| crystal | symmetry | functional | remark | energy of mixing from CaO and SrO in the F-43m structure [meV/atom] |
|---|---|---|---|---|
| CaSrO₂ | P4̄m2 | PBEsol+D3 | - | 10.89 |
| CaSr₃O₄ | P4̄3m | hybrid DFT (HSE06) | doubtful: it includes the strain energy of another functional's geometry | 9.715 |